Er$_{2}$SiBr$_{2}$ (space group P-3m1, #164) by r2SCAN+rVV10 → formation energy -1.57 eV per atom
Hf$_{2}$TiN$_{2}$ (space group Immm, #71) by DFT (r2SCAN) → formation energy -1.52 eV per atom
Hf$_{2}$Zr$_{2}$O (space group P4/mmm, #123) by DFT (r2SCAN) → formation energy -1.16 eV per atom
Sc$_{4}$TiN$_{5}$ (space group I4/mmm, #139) by DFT (r2SCAN) → formation energy -2.12 eV per atom
Zn2TeSe (space group P-4m2) by HSE06+D3 → formation energy -0.66 eV per atom
Ca3La2YAg3F18 (space group P3) by PBE0 → formation energy -3.54 eV per atom
MgWN$_{2}$ (space group P6$_{3}$/mmc, #194) by DFT (r2SCAN) → formation energy -1.07 eV per atom
Ba$_{16}$Hf$_{3}$Ti$_{12}$SiO$_{48}$ (space group R3m, #160), no spin by hybrid DFT (HSE06) → formation energy -3.23 eV per atom